DFT results

| Formula | Case | Method | Remark | ⁷¹Ga NMR quadrupolar coupling parameter C_Q [MHz] | EFG tensor asymmetry |
|---|---|---|---|---|---|
| amorphous InGaZnO$_4$ with a low mass density of 5.53 g cm⁻³ | Ga atom (bonded to 4 O; 3.96 Å from the defect) at interstitial H (charge +1; as a hydroxyl; nearest metals In at 2.7 Å, In at 2.7 Å, Ga at 2.9 Å, In at 3.6 Å and Ga at 4.0 Å) | r2SCAN | such values missed their lab check; a learned potential made the glass; the sign means little, as η is near 1 | 18.2 | 0.92 |